Calculated properties

| Formula | Case | Functional | Remark | Result |
|---|---|---|---|---|
| atomic Cl adsorbed on Si-terminated tetragonal MoSi2(112) precovered with 3.6 (Cp) per nm² | lateral cell area: 1.65 nm² | r2SCAN+rVV10//rev-vdW-DF2 | the same calculation in rev-vdW-DF2 missed its lab check on clean surfaces; the search may have missed a lower arrangement of the layer | E_ad (negative = bound) -3.48 eV |
| SiHCl₃ on Si-terminated CoSi₂(111) with a preadsorbed PF₃ density of 1.8 × 10¹⁴ cm⁻² | lateral cell area: 1.12 nm² | rev-vdW-DF2 | this method missed its lab check on clean surfaces | E_ad (negative = bound) -0.48 eV; ΔE_ads relative to the clean surface (positive = weaker adsorption) -0.09 eV |